DFT results

[a mean-field microkinetic model on RPBE//rev-vdW-DF2 (worse than guessing on published processes)] thermal-mode ALD of CoSi2, step 1 CoCl2, step 2 SiH3Cl, on the Si-terminated CoSi2(111) growth surface, doses: 10 Pa for 2 s then 100 Pa for 10 s, with 5 s purges (remark: this model missed its lab check; growth from the precursor alone may be false; some by-products' volatility is assumed; saturation is unsure, as dense layers rebuild the surface; self-limited growth, off the film's composition; the amount may depend on the film's assumed reach): net Co deposition per ALD cycle at 400 °C = 5.8 atoms/nm², net Si deposition per ALD cycle at 400 °C = 2.2 atoms/nm²
[a mean-field microkinetic model on optB88-vdW//rev-vdW-DF2 (worse than guessing on published processes)] thermal AB-cycle ALD of CoSi (A = Co2(CO)8, B = SiH3N(CH3)2) on Co/Si-terminated CoSi(100), doses: 10 Pa for 2 s then 100 Pa for 10 s, with 5 s purges (remark: this model missed its lab check; growth from the precursor alone may be false; the model has no sink for the precursor's carbon, so any that stays limits growth; saturation is unsure, as dense layers rebuild the surface; unlimited, CVD-like growth from an endless supply of gas, off the film's composition, with solid C favoured): net Co deposition per ALD cycle at 300 °C = 2.1 atoms/nm², net Si deposition per ALD cycle at 300 °C = 4.2 atoms/nm², net Co deposition per ALD cycle at 400 °C = 160000 atoms/nm², net Si deposition per ALD cycle at 400 °C = 310000 atoms/nm²